Calculated properties

compound, symmetry, system, theory, remark, result
SnPtGe, F4̄3m, "neutral Ge on the Sn site, 24-atom supercell, referenced to the pure elements", rSCAN, doubtful: it includes the strain energy of another functional's geometry, defect formation energy 0.32 eV
KLa₂TaO₆, C2/m, "neutral K vacancy, 40-atom supercell, referenced to the pure elements", DFT-HSE06, doubtful: it includes the strain energy of another functional's geometry, defect formation energy 4.49 eV
Pb₃Sn₂S₂Te₃, Cm, -, TASK, doubtful, mean electron mass 0.16 m_e
sodium antimony disulfide, -, "film, in (001) orientation,, ca. 11 Å thick, outermost sodium exchanged for thallium", GW (G0W0 from r²SCAN), -, calculated band gap 1.18 eV
hafnium germanate, P4̄2₁m, "(100) surface plane, 4.6 Å thick layer", HISS, -, electron affinity 4.15 eV
InGa₇P₂As₆, Cm, -, DFT-HSE06, -, calculated widest gap near the Fermi level 1.141 eV; calculated gap between filled and empty levels 1.141 eV
PbCd2SeTe2, Cm, "(010) surface, 6.8 Å film", HSE12s, -, calculated smallest direct gap 1.996 eV
Zn₃S₂Se, P31m, "(101̄0) surface plane, 17.3 Å thick layer", DFT-PBEsol, -, calculated smallest direct gap 2.078 eV
ErPdCu₄, F4̄3m, "Zn incorporated on the Pd sublattice, 1-in-4 replacement", DFT-PBEsol, -, lattice constant a 6.956 Å; mean distance from the doped site to its 16 nearest neighbours 2.914 Å; change in volume per atom 0.082 %
CoPtNiSi₃, R3m, "(112̄0) surface plane, 3.7 Å thick layer", optB88-vdW, doubtful: it includes the strain energy of another functional's geometry, surface energy 1.70 J/m2
beryllium hydride, I4̄2d, "(110) surface plane, 13.9 Å thick layer", DFT (LDA), -, electron affinity 2.50 eV
Cs₂ZrI₃Cl₃, Fmm2, "Te incorporated on the Cl sublattice (site 2 of 2), 8.33% Te substitution", Hartree-Fock, -, net spin moment of the cell 1 μB; largest spin moment on one atom 0.650 μB
KAg2VO4, I-42m, "(100) surface, 14.5 Å film", DFT-PBEsol, -, surface energy 0.34 J/m2
Y3Sc2In2N7, R3m, "neutral Y-on-Sc antisite (site 2 of 2), 42-atom cell, from the pure elements", PET-OMat-S (machine-learned potential), -, defect formation energy 0.17 eV
NbCoPtAl, F222, -, DFT-r2SCAN, -, net moment 0.31 μB/atom
WMo₂CrN₄, P6̄m2, "neutral W vacancy, 32-atom supercell, referenced to the pure elements", DFT-r2SCAN, -, defect formation energy 1.10 eV
Mg₇Sn, I4/mmm, -, DFT (LDA), -, density of states within about 0.4 eV of the Fermi level 0.394 states/eV per atom
LaTaO4, Cmc21, "C substituting for O (site 3 of 4), 1 in 16", DFT-HSE06, -, calculated gap between filled and empty levels 2.001 eV; net spin moment of the cell 2 μB; largest spin moment on one atom 1.081 μB
tin disulfide, I4̄2d, -, PET-OMat-S (machine-learned potential), -, volume 30.9 Å³/atom
CoNi₂Cu₂, P3̄m1, -, DFT-r2SCAN, -, volume 10.9 Å³/atom
IrNi, R-3m, "(10-10) surface, 5.3 Å film", DFT-PBEsol, -, work function 5.13 eV
Mg₃CdZn₂Te₆, P1, "Sb incorporated on the Te sublattice (site 5 of 6), 1-in-24 replacement", DFT-PBEsol, doubtful, substitution energy 2.02 eV
TiMoSiC3, P3m1, "N substituting for C (site 1 of 6), 1 in 18", DFT-HSE06, -, density of states within about 0.4 eV of the Fermi level 0.245 states/eV per atom
Li₂MnTeO₆, C2, "(100) surface plane, 4.7 Å thick layer", HISS, -, largest spin moment on one atom 2.572 μB